rhombohedral LaAlO₃ [#167], defect pair of a La vacancy and F substituting for O, ground-state structure at each charge state q by HSE06 (remark: rough, as the host's stress is far from linear; the supercell may bias an open shell's anisotropy; it may have changed its form; not checked against measurements) => CTL (0/-1) from the valence band edge at +1% strain, [100] uniaxial loading, most favourable orientation 0.493 eV